Simulation summary

Q: What does r²SCAN+D3(BJ) give for Ag2Bi4Mg2Sr3 (P-3m1)?
A: The calculated energy band gap is 0.00 eV.

Task: estimate the DFT-PBEsol result for Co4IrPtTi2 (P4/mmm).
Answer: calculated energy band gap 0.00 eV

Task: estimate the r²SCAN+D4 result for Al2Cd2Se3Te2 (P-3m1) ((0001) plane strained biaxially by +3%).
Answer: calculated energy band gap 1.48 eV

Task: estimate the hybrid DFT (HSE06) result for TlKIn2O2 (Cm) (at 8 GPa).
Answer: calculated energy band gap 0.00 eV

Task: estimate the hybrid DFT (HSE06) result for ordered InP0.2Sb0.8 (Cmmm).
Answer: calculated energy band gap 0.00 eV

Task: estimate the r²SCAN+rVV10 result for Ge2Se6Te (C2/m) ((010) plane strained biaxially by -0.8%).
Answer: calculated energy band gap 0.00 eV

In experiments on unstrained AlTi (phase not stated), the band gap is 0 eV (metallic, no gap).
Q: What does HSE03 give for γ-AlTi (P4/mmm) (shear strain of +3% between the [110] and [001] directions)?
A: The calculated energy band gap is 0.00 eV.

As measured, unstrained HgSe (F-43m) has a band gap of 0.0 eV (zero-gap material).
Q: What does DD-r²SCANH give for HgSe (P3221) ([1-100] axis strained uniaxially by +0.8%)?
A: The calculated energy band gap is 2.15 eV.

Task: estimate the DFT (r2SCAN) result for Mg6Zn3HgS2Te8 (Cm) (+1% biaxial strain in the (100) plane).
Answer: calculated energy band gap 0.97 eV

When unstrained NbTe2 (C2/m) is measured, the band gap is 0 eV (a metal, no gap).
Q: What does HSE06+D3(BJ) give for NbTe2 (P63/mmc) ((0001) plane strained biaxially by +1%)?
A: The calculated energy band gap is 0.00 eV.

Q: What does DFT (LDA) give for NiW2 (I4/mcm)?
A: The calculated energy band gap is 0.00 eV.

Task: estimate the hybrid DFT (HSE06) result for AlCoNiSi2 (Pm).
Answer: calculated energy band gap 0.00 eV

Q: What does DFT (r2SCAN) give for As3CsZn4 (P4/mmm)?
A: The calculated energy band gap is 0.20 eV.

Q: What does PBEsol+DMFT give for Cr6Fe7 (R-3m) ((0001) plane strained biaxially by -1%)?
A: The calculated energy band gap is 0.00 eV.

Q: What does r²SCANh give for CuO2Pt (P2/m)?
A: The calculated energy band gap is 0.75 eV.

Q: What does r²SCANh give for Ag2AuKS2 (C2/c)?
A: The calculated energy band gap is 2.37 eV.

Q: What does rVV10 give for S3Sb (P-1)?
A: The calculated energy band gap is 0.51 eV.

Task: estimate the DFT (LDA) result for CaO3Zr (R-3c).
Answer: calculated energy band gap 3.82 eV

Q: What does SCAN give for BiNiRhSbSr (P4/nmm)?
A: The calculated energy band gap is 0.00 eV.

Task: estimate the DFT (r2SCAN) result for C2HfV2 (R-3m) ([11-20] axis strained uniaxially by +1.5%).
Answer: calculated energy band gap 0.00 eV

Task: estimate the HSE06+D3(BJ) result for C16H10HgN4O2 (P-1) (at p = 4.5 GPa).
Answer: calculated energy band gap 2.19 eV

Q: What does sX-LDA give for Ta3Zr (Fm-3m) (fixed TiTa3 cell)?
A: The calculated energy band gap is 0.00 eV.

Task: estimate the B3PW91 result for BrI2Na3 (Imm2).
Answer: calculated energy band gap 5.16 eV

Task: estimate the hybrid DFT (HSE06) result for K3Na2AuO2Te (P-4m2) (-2% biaxial strain in the (001) plane).
Answer: calculated energy band gap 2.66 eV